We ran DD-r²SCANH on a Si substitutional on N (SiN) in Zr2N2Se (space group #194) (1-in-16 replacement) (remark: doubtful) and found that its total spin magnetic moment of the cell is 1 μB. When a neutral Ba-site vacancy (VBa) (9-fold site) in Cu2Mg2Ba3Sb4 (space group #164) (supercell size: 44 atoms) is calculated with DFT (LDA) (remark: doubtful), the total spin magnetic moment of the cell is 0.010 μB. When a N substitutional on S (N_S) in VNa3O3S (space group #161) (1-in-4 replacement) is calculated with DFT-PBEsol, the total spin magnetic moment of the cell is 1.001 μB. When neutral interstitial Al (Al_i) in Al4In2P5Sb (space group #156) (supercell size: 36 atoms) is calculated with DFT-PBEsol (remark: doubtful), the total spin magnetic moment of the cell is 0.332 μB and the maximum site-projected spin moment is 0.026 μB. We ran DFT-HSE06 on a Mn substitutional on In (MnIn) in wurtzite indium mononitride (1-in-18 replacement) (remark: doubtful: the moment doesn't fit the electron count, so bands are partly filled on this k-mesh) and found that its total spin magnetic moment of the cell is 3.75 μB and its maximum site-projected spin moment is 3.598 μB. When a neutral As-site vacancy (VAs) in AuCs2As (space group #63) (supercell size: 32 atoms) is calculated with DD-RSH-CAM (remark: doubtful), the total spin magnetic moment of the cell is 1 μB. We ran rVV10 on a Sb substitutional on S (SbS) in galena (lead monosulfide) (space group #225) (Sb doping level: 12.5%) (remark: doubtful) and found that its total spin magnetic moment of the cell is 0.108 μB and its maximum site-projected spin moment is 0.029 μB. When a neutral O-site vacancy (VO) in molybdenum trichloride oxide (MoOCl3) (space group #14) (supercell size: 40 atoms) is calculated with rVV10, the total spin magnetic moment of the cell is 10 μB and the maximum site-projected spin moment is 2.004 μB. When a N substitutional on O (NO) (site 3 of 5) in alpha-nickel(II) molybdate (N doping level: 3.12%) is calculated with DFT-r2SCAN, the total spin magnetic moment of the cell is 15 μB and the maximum site-projected spin moment is 1.654 μB. When a Mn substitutional on Si (MnSi) (site 1 of 7) in 21R-carborundum (Mn doping level: 3.57%) is calculated with DFT-PBEsol, the total spin magnetic moment of the cell is 3 μB and the maximum site-projected spin moment is 2.405 μB. We ran DFT-PBEsol on an Ag substitutional on Mg (AgMg) in wolframite-type magnesium molybdate (space group #13) (1-in-4 replacement) (remark: doubtful: the moment doesn't fit the electron count, so bands are partly filled on this k-mesh) and found that its total spin magnetic moment of the cell is 0.776 μB and its maximum site-projected spin moment is 0.320 μB. We ran DFT (LDA) on a Cr substitutional on Co (CrCo) in L12 Pt3Co (1-in-8 replacement) (remark: doubtful) and found that its total spin magnetic moment of the cell is 20.59 μB. When a Bi substitutional on Mo (BiMo) in MoWS2Te2 (space group #160) (1-in-4 replacement) is calculated with r²SCAN+rVV10 (remark: doubtful: the moment doesn't fit the electron count, so bands are partly filled on this k-mesh), the total spin magnetic moment of the cell is 0.556 μB and the maximum site-projected spin moment is 0.084 μB. When a W substitutional on Mg (WMg) (3-fold site) in hexagonal magnesium boronitride (1-in-24 replacement) is calculated with DFT-r2SCAN (remark: doubtful: the moment doesn't fit the electron count, so bands are partly filled on this k-mesh), the total spin magnetic moment of the cell is 1 μB and the maximum site-projected spin moment is 0.540 μB. We ran DFT-r2SCAN on an Ag substitutional on Bi (AgBi) in rhombohedral bismuth iron oxide (space group #161) (1-in-6 replacement) and found that its total spin magnetic moment of the cell is 0.000 μB and its maximum site-projected spin moment is 3.880 μB. We ran rev-vdW-DF2 on a neutral Te-site vacancy (v_Te) (site 4 of 4) in ReVMo2Te8 (space group #44) (supercell size: 24 atoms) (remark: doubtful: the moment doesn't fit the electron count, so bands are partly filled on this k-mesh) and found that its total spin magnetic moment of the cell is 0.773 μB and its maximum site-projected spin moment is 0.702 μB. We ran PBEsol+D3(BJ) on a neutral Sb-site vacancy (VSb) in AuBa2Sb (space group #225) (supercell size: 32 atoms) (remark: doubtful) and found that its total spin magnetic moment of the cell is 0.248 μB and its maximum site-projected spin moment is 0.004 μB. When a Nb substitutional on vanadium (Nb_V) in VMgO3 (space group #63) (1-in-8 replacement) is calculated with PBEsol+U, the total spin magnetic moment of the cell is 7.999 μB and the maximum site-projected spin moment is 1.153 μB. When Li substituting for Mn (next to 4 Co and 4 Mn) in Mn2CoAl (space group F-43m) (1 in 16) is calculated with vdW-DF-cx (remark: doubtful: the moment doesn't fit the electron count, so bands are partly filled on this k-mesh), the total spin magnetic moment of the cell is 53.86 μB and the maximum site-projected spin moment is 3.187 μB. When Ca substituting for Gd in GdCu4In (space group F-43m) (1 in 4) is calculated with PBEsol+SOC (remark: doubtful), the total spin magnetic moment of the cell is 20.95 μB, the maximum site-projected spin moment is 6.743 μB and the maximum on-site orbital magnetic moment (absolute value) is 0.049 μB. When a neutral Ti antisite on the Cr site (TiCr) in TiGaCr3Se8 (space group #160) (supercell size: 26 atoms) is calculated with DFT-r2SCAN, the total spin magnetic moment of the cell is 15.96 μB and the maximum site-projected spin moment is 2.989 μB. When Bi substituting for Te (site 6 of 6) in MgCdTe2 (space group Pmm2) (8.33% Bi) is calculated with DFT-r2SCAN (remark: doubtful), the total spin magnetic moment of the cell is 0.334 μB and the maximum site-projected spin moment is 0.100 μB. When an In substitutional on Zn (InZn) in Zn4P6N12O (space group #217) (1-in-8 replacement) is calculated with r²SCAN+D3(BJ)-ATM, the total spin magnetic moment of the cell is 1 μB and the maximum site-projected spin moment is 0.195 μB. When a Bi substitutional on Te (BiTe) in HgCd3Te4 (space group #121) (1-in-16 replacement) is calculated with optPBE-vdW (remark: doubtful), the total spin magnetic moment of the cell is 0.296 μB and the maximum site-projected spin moment is 0.069 μB. When a Ti substitutional on Ga (TiGa) in gallium monosulfide (GaS) (space group #166) (Ti doping level: 25%) is calculated with optB86b-vdW (remark: doubtful), the total spin magnetic moment of the cell is 0.000 μB and the maximum site-projected spin moment is 0.000 μB. We ran r²SCAN+D3(BJ) on Sn substituting for Y (site 1 of 2) in cubic Y2O3 (space group Ia-3) (1 in 16) and found that its total spin magnetic moment of the cell is 1 μB and its maximum site-projected spin moment is 0.236 μB. When a Si substitutional on Sn (SiSn) in SnTlFe2O6 (space group #146) (1-in-4 replacement) is calculated with DFT-HSE06 (remark: doubtful: the cells may differ in a second way, such as a distortion that only some of them made, so their differences needn't come from the stated change), the total spin magnetic moment of the cell is 2 μB. We ran BEEF-vdW on an As substitutional on S (AsS) (next to 3 Cd and 1 Mg) in HgCd3Mg2S6 (space group #8) (1-in-18 replacement) and found that its total spin magnetic moment of the cell is 0.999 μB and its maximum site-projected spin moment is 0.243 μB. When a neutral Ga-site vacancy (VGa) (site 1 of 2) in Ga4SrO7 (space group #31) (supercell size: 48 atoms) is calculated with DFT-r2SCAN, the total spin magnetic moment of the cell is 1 μB and the maximum site-projected spin moment is 0.732 μB. We ran DFT-r2SCAN on a Zn substitutional on Cu (ZnCu) in Cu2CaO4 (space group #88) (1-in-8 replacement) and found that its total spin magnetic moment of the cell is 0.997 μB and its maximum site-projected spin moment is 0.172 μB. We ran DFT-r2SCAN on Si substituting for P in LiBaPO4 (space group Cc) (1 in 6) and found that its total spin magnetic moment of the cell is 1 μB and its maximum site-projected spin moment is 0.381 μB. We ran HSEsol on a Gd substitutional on Sr (GdSr) in orthorhombic CuSrO2 (1-in-8 replacement) and found that its total spin magnetic moment of the cell is 10 μB and its maximum site-projected spin moment is 6.926 μB.